monoclinic Ga(NH3)2F3 (C2/m); BSE on r²SCAN; X-ray linear dichroism (XLD) at the nitrogen K edge 8.064 Mb; E_CBM − E_peak for the first N K-edge XANES peak (BSE) 0.4 eV